When S at the bcc Mo Σ9 (114)[1-10] symmetric tilt GB (one solute atom per 0.84 nm²) is calculated with DFT-r2SCAN (remark: not checked against measurements), the surface segregation energy from a substitutional site in bulk Mo, solute at its most stable site on either fracture surface (negative if bound) is -4.98 eV.